{"formula": "loss of one Br atom from adsorbed Al(CH3)Br to the Mo(111) surface, leaving Al(CH3)* and Br*", "xc": "optB88-vdW//rev-vdW-DF2", "remark": "the same calculation in rev-vdW-DF2 missed its lab check", "activation barrier from the adsorbed reactant [eV]": 0.11}